Calculated properties

According to rev-vdW-DF2, CH$_3$CH$_2$I* → CH$_2$CH$_2$I* + H* on Ru(0001) precovered with 5.9 CH$_3$/nm² (surface cell area 1.02 nm²) (remark: not checked against measurements; an adsorbed state may be short-lived) has a reaction energy at infinite separation of the adsorbed species of 0.21 eV.

At the optB88-vdW//rev-vdW-DF2 level, BHBr$_2$* → BHBr* + Br* on Mo(110) (remark: not checked against measurements) shows a reaction energy at infinite separation of the adsorbed species of -1.12 eV.